compound & case & method & result \\
\hline
gaseous CBr3I & name: tribromoiodomethane & ωB97M-V//ωB97X-D3(BJ) & weight of I-centered 5p orbitals in the relaxed anion's excess-electron orbital 42 %; weight of C-centered 2p orbitals in the relaxed anion's excess-electron orbital 20 %; weight of Br-centered 4p orbitals in the relaxed anion's excess-electron orbital 19 %; weight of C-centered 2s orbitals in the relaxed anion's excess-electron orbital 15 %; r$_{rms}$ (added-electron orbital, anion at its optimized geometry) 2.3 Å \\
gaseous SeHI & name: hydridoiodoselenium & ωB97M-V//ωB97X-D3(BJ) & weight of I-centered 5p orbitals in the relaxed anion's excess-electron orbital 51 %; weight of Se-centered 4p orbitals in the relaxed anion's excess-electron orbital 46 %; r$_{rms}$ (added-electron orbital, anion at its optimized geometry) 2.3 Å \\
gaseous CF2I2 & name: difluorodiiodomethane & ωB97M-V//ωB97X-D3(BJ) & weight of I-centered 5p orbitals in the relaxed anion's excess-electron orbital 62 %; weight of C-centered 2s orbitals in the relaxed anion's excess-electron orbital 19 %; weight of C-centered 2p orbitals in the relaxed anion's excess-electron orbital 11 %; r$_{rms}$ (added-electron orbital, anion at its optimized geometry) 2.5 Å \\
gaseous GeHI2 & name: diiodogermyl radical & ωB97M-V//ωB97X-D3(BJ) & weight of I-centered 5p orbitals in the relaxed anion's excess-electron orbital 41 %; weight of Ge-centered 4p orbitals in the relaxed anion's excess-electron orbital 31 %; weight of Ge-centered 4s orbitals in the relaxed anion's excess-electron orbital 18 %; weight of H-centered 1s orbitals in the relaxed anion's excess-electron orbital 8 %; r$_{rms}$ (added-electron orbital, anion at its optimized geometry) 2.3 Å \\